Computed values

HSE06 predicts that rock-salt YN (space group Fm-3m) (+0.8% biaxial strain in the (110) plane) has a wavenumber of the lowest-lying optical phonon at the Brillouin zone centre (negative if imaginary) of 187.4 cm^-1.
HSE06 predicts that Cs₂LiNF₆ (space group Fm3̄m, no. 225) has a wavenumber of the lowest-lying optical phonon at the Brillouin zone centre (negative if imaginary) of -433.1 cm^-1.
BEEF-vdW gives TaCuTe5 (space group Cmcm) a cell volume per atom of 29.5 Å^3/atom.
r²SCAN-L gives ScPd₆Pb₂ (space group P6̄2m, no. 189) a DOS within ~0.2 eV of E_F of 0.289 states/eV per atom.